a 2-atom Ti cluster on monolayer h-BN, unreacted with the surface by r2SCAN+rVV10 (remark: this method missed its lab check) → energy of the heaped or upright form less the flat-lying form 0.47 eV
5-atom Ru cluster on the bare m-HfO2(-111) surface, without surface reaction by DFT-PBEsol (remark: the same calculation in r2SCAN+rVV10 missed its lab check) → energy of the heaped or upright form less the flat-lying form -1.25 eV
Pd6 cluster adsorbed on clean alpha-Al2O3(0001), without surface reaction by r2SCAN+rVV10 (remark: this method missed its lab check; the flat form isn't level) → energy of the heaped or upright form less the flat-lying form -0.05 eV
supported W_3 cluster on a single layer of WS2, without surface reaction by rev-vdW-DF2 (remark: the same calculation in r2SCAN+rVV10 missed its lab check; rests on an intact structure that is metastable against reacting with the surface; the flat form isn't level) → energy of the heaped or upright form less the flat-lying form -0.02 eV
6-atom Ir cluster on the Ag(111) surface, without surface reaction by DFT-PBEsol (remark: the same calculation in r2SCAN+rVV10 missed its lab check) → energy of the heaped or upright form less the flat-lying form 0.54 eV
MgO(100)-supported Au_6 cluster (bare support), without surface reaction by DFT-PBEsol (remark: the same calculation in r2SCAN+rVV10 missed its lab check; a larger cell may hold a lower, longer shape; the flat form isn't level) → energy of the heaped or upright form less the flat-lying form -0.44 eV
6-atom Cu nucleus on a substrate-free MoS2 monolayer with one S vacancy for every 16 top S sites, without surface reaction by r2SCAN+rVV10 (remark: this method missed its lab check; the flat form isn't level) → energy of the heaped or upright form less the flat-lying form -1.33 eV
cluster of 3 Mn atoms on TiN(111) where the next N layer is replaced in full by NH, without surface reaction by r2SCAN+rVV10 (remark: this method missed its lab check; rests on an intact structure that is metastable against reacting with the surface; its magnetic state differs between methods; an idealized termination) → energy of the heaped or upright form less the flat-lying form 0.55 eV
adsorbed copper cluster of 5 atoms on clean distorted cubic TaN(100), without surface reaction by r2SCAN+rVV10 (remark: this method missed its lab check; the slab's magnetism may be an artefact; a soft, vacancy-free slab, unlike the real crystal; the flat form isn't level) → energy of the heaped or upright form less the flat-lying form 0.01 eV
Cu_2 cluster on a 1T-HfS2 monolayer, without surface reaction by HSE06+D3(BJ)//r2SCAN+rVV10 (remark: the same calculation in r2SCAN+rVV10 missed its lab check; the program warned about an electronic state) → energy of the heaped or upright form less the flat-lying form 0.77 eV
supported In_4 cluster on a single layer of WSe2, without surface reaction by r2SCAN+rVV10 (remark: this method missed its lab check) → energy of the heaped or upright form less the flat-lying form 0.72 eV
TiC(100)-supported Cu_5 cluster (bare support), without surface reaction by DFT-PBEsol (remark: the same calculation in r2SCAN+rVV10 missed its lab check) → energy of the heaped or upright form less the flat-lying form -0.09 eV